| compound | symmetry | theory | mean atomic volume [Å³ per atom] |
|---|---|---|---|
| Ba<sub>4</sub>Sc<sub>4</sub>As<sub>3</sub>P | I4mm | HISS | 33.2 |
| Ir3Ga | Cmmm | GGA-PBEsol | 14.0 |